Calculated properties

r2SCAN on HSE06 geometries gives calcium at the gallium position (Ca<sub>Ga</sub>) in wurtzite GaN (P6<sub>3</sub>mc) (charge 0, spin 1/2, about Cs symmetry, nucleus: Ga with 4 N at 1.93 to 1.96 Å, 1.96 Å from the atom with the most spin, mean of 2 alike) a ⁶⁹Ga nuclear quadrupole coupling eQV_zz/h of 17.7 MHz and a local spin population from Voronoi analysis of -0.008 electrons.